Calculated properties

HfN [F-43m], +2% biaxial strain in the (110) plane, other dimensions held by PW91 → DOS within ~0.2 eV of E_F 0.333 states/eV per atom, average Fermi velocity 7.258 10⁵ m/s
RhPt [R-3m], +0.8% biaxial strain in the (0001) plane by GGA-PBEsol → DOS within ~0.2 eV of E_F 1.664 states/eV per atom, average Fermi velocity 4.305 10⁵ m/s, E(ε) − E(0) 2.513 meV/atom, average in-plane stress (σ_xx + σ_yy)/2 (tensile > 0) 3.899 GPa
Na2Cl3 [R-3c] by GGA-PBEsol → DOS within ~0.2 eV of E_F 1.048 states/eV per atom
ScAu2 [I4/mmm] by r²SCAN → DOS within ~0.2 eV of E_F 0.340 states/eV per atom, average Fermi velocity 6.059 10⁵ m/s